DFT results

* BN (P6₃/mmc), temperature: 1600: PET-MAD corrected by r²SCAN thermal expansion anisotropy (α_max − α_min along the cell axes) from 300 K to 1600 K in MD with a DFT-corrected potential 61.4 ×10⁻⁶ K⁻¹